First-principles data

compound; space group; case; theory; electron affinity χ [eV]
(110) LiTlSe₂ surface; I4̄2d; 4.2 Å slab; r2SCAN; 4.4